formula, space group, system, functional, remark, result
thallous oxide (Tl2O), R-3m, "sheet, 4 monolayers", DFT (LDA), -, cleavage energy 0.34 J/m2
PbSnSe2 (lead tin selenide), Cmmm, -, HISS, -, calculated band gap 0.23 eV
2H-CuYO2 (11-20), P63/mmc, slab thickness = 3.5 Å, DFT-PBEsol, -, surface energy 0.86 J/m2
Hf2VZn intermetallic, P4/mmm, "(110) facet, slab thickness = 16.2 Å", DFT-HSE06, -, net magnetic moment 0.64 μB/atom
La2CoAg intermetallic, P21/m, "(010) facet, slab thickness = 8.9 Å", DFT-r2SCAN, -, mean distance to the nearest neighbour 2.541 Å; distance between the film's outermost nuclei 7.193 Å; shortest distance between two atoms 2.127 Å
Ca2MgO3 (calcium magnesium oxide), Immm, "(001) facet, slab thickness = 19.5 Å", DFT-HSE06, -, surface energy 1.51 J/m2
Pd4AgSn intermetallic, -, "(100) film, thickness ≈ 8 Å, indices referred to the ordered cell, Ni substituted for the outermost Pd", TM, -, density of states within about 0.2 eV of the Fermi level 0.784 states/eV per atom; spin polarisation near the Fermi level -27.30 %; largest spin moment on one atom 0.474 μB
BiAlTe3, P21/m, "(010) surface, 8.3 Å film", DFT-r2SCAN, doubtful: it includes the strain energy of another functional's geometry, surface energy 0.19 J/m2
Y4Au5In intermetallic, P4/mmm, -, DFT-r2SCAN, -, lattice constant a 3.581 Å; lattice constant c 17.58 Å
CdI2-type silicon disulfide, -, "bromine-on-sulfur substitution (Br_S), 1 in every 36 substituted", HSE06+D3(BJ), doubtful: it includes the strain energy of another functional's geometry, substitution energy 1.01 eV
manganese aluminum (MnAl), Pmma, "(100) facet, slab thickness = 14.9 Å", DFT-HSE06, -, density of states within about 0.2 eV of the Fermi level 0.393 states/eV per atom; spin polarisation near the Fermi level -28.26 %; largest spin moment on one atom 3.901 μB
AgCuAl3, P-3m1, "(11-20) surface, 8.4 Å film", DFT-r2SCAN, -, work function 4.52 eV
ScTi2N3 (scandium titanium nitride), Immm, -, DFT-r2SCAN, -, volume 10.1 Å³/atom
wurtzite zinc(II) oxide, -, "arsenic-on-zinc substitution (As_Zn), 1 in every 24 substituted", DFT-r2SCAN, -, substitution energy 3.58 eV
Au3InAl intermetallic, P21/m, "(010) facet, slab thickness = 8.5 Å", DFT-r2SCAN, -, work function 4.50 eV
Sc2MoO6 (scandium molybdenum oxide), P42/mnm, "neutral scandium on the molybdenum site (Sc_Mo), calculated in a cell of 36 atoms", r²SCAN+D3(BJ), -, calculated widest gap near the Fermi level 1.781 eV; calculated gap between filled and empty levels 0.000 eV